Q: What does r2SCAN give for an In atom (bonded to 6 O; 3.71 Å from the defect) at an O vacancy holding one H (charge +1; as H on metal; the missing O was bonded to 3 In and 1 Zn; nearest metals Zn at 2.1 Å, In at 2.1 Å, In at 2.6 Å, In at 2.8 Å and Ga at 3.0 Å) in amorphous-phase InGaZnO<sub>4</sub> (remark: such values missed their lab check, which had only other elements; a learned potential made the glass; the structure isn't a minimum in HSE06)?
A: The ¹¹⁵In NQCC (C_Q) is 251 MHz and the electric field gradient asymmetry parameter is 0.53.